C10H4O4Pb (P-1), (100) surface, ending in PbO (out of PbCO3) over half a plane of H, C, O, CO2 (out of PbCO3) and 2 C, from the bulk band edges
functional: DFT-HSE06
ionization potential (IP): 6.36 eV

Ag2BeSnS4 (I-42m), (103) surface, ending in S over Sn, from the bulk band edges
functional: DFT-HSE06
ionization potential (IP): 6.15 eV